Computed values

SiOCH, modeled as methylated amorphous SiO$_2$ with 2.8 Si-CH$_3$ and 1.4 OH per nm², reaction O-[C3H9Si]* + Ru(EtCp)(NC4H4) → O-Ru(NC4H4)* + [C3H9Si]EtCp (Ru(EtCp)(NC4H4) = (ethylcyclopentadienyl)(pyrrolyl)ruthenium) at a full inhibitor layer of (dimethylamino)trimethylsilane (bound by SiMe3(NMe2) + H* → SiC3H9* + C2H7N; 0.7 per nm²), 1.45 nm² periodic slab, gas held at 10 Pa; transition-state theory on r2SCAN+rVV10 (remark: not checked against measurements; a higher saddle may lie on the way; from a constrained structure, not a true saddle; one patch of a glass that a learned potential made; the slab may have a lower form; with estimated vibrations); log10(r$_{net}$ / s⁻¹) per site at 150 °C, competing reactions neglected: -48.7; log10(r$_{net}$ / s⁻¹) per site at 250 °C, competing reactions neglected: -39.8; log10(r$_{net}$ / s⁻¹) per site at 350 °C, competing reactions neglected: -33.8
a-Si$_3$N$_4$ with 4.3 NH$_2$/nm² and 4.3 NH/nm², reaction [CHO2]* + MoO2Cl2 → Cl* + [CHO2]MoO2Cl at a full inhibitor layer of HCOOH (bound by HCOOH + NH2* → CHO2* + NH3; 4.3 per nm²), less one molecule per cell,, 1.16 nm² periodic slab, gas held at 10 Pa; transition-state theory on optB88-vdW//r2SCAN+rVV10 (remark: not checked against measurements; an unconfirmed saddle; its edge-sharing tetrahedra may be unusually reactive; one patch of a glass that a learned potential made; the separated products may be too high; the slab has a lower form; with estimated vibrations); log10(r$_{net}$ / s⁻¹) per site at 250 °C, competing reactions neglected: -5.3; log10(r$_{net}$ / s⁻¹) per site at 400 °C, competing reactions neglected: -4.1; log10(r$_{net}$ / s⁻¹) per site at 550 °C, competing reactions neglected: -3.2
clean Ru(0001), reaction Ru(tmm)(CO)3 → Ru(tmm)(CO)2* + CO* (Ru(tmm)(CO)3 = tricarbonyl(trimethylenemethane)ruthenium) at a full inhibitor layer of N,N-dimethylaniline (bound by PhNMe2 → C8H10N* + ½ H2; 1.9 per nm²), less one molecule per cell,, 1.57 nm² periodic slab, gas held at 10 Pa; transition-state theory on rev-vdW-DF2//r2SCAN+rVV10 (remark: not checked against measurements; with estimated vibrations); log10(r$_{net}$ / s⁻¹) per site at 150 °C, competing reactions neglected: 4.2; log10(r$_{net}$ / s⁻¹) per site at 250 °C, competing reactions neglected: 4.2; log10(r$_{net}$ / s⁻¹) per site at 350 °C, competing reactions neglected: 4.1